Computed values

Task: estimate the GGA-PBE result for a two-dimensional structure of Hf₃S₄Se₂ (-1% uniaxial strain in its plane, at right angles to a shortest lattice vector).
Answer: resulting in-plane strain in the transverse direction 0.193 %

Task: estimate the GGA-PBEsol result for a two-dimensional structure of S₂Se₂TiZr (+1% uniaxial strain along a shortest lattice vector).
Answer: resulting in-plane strain in the transverse direction -0.206 %